First-principles data

1. Ru-Ir-Cu-Al compound RuIrCuAl in P4mm, No. 99: rSCAN formation energy -0.2 eV atom⁻¹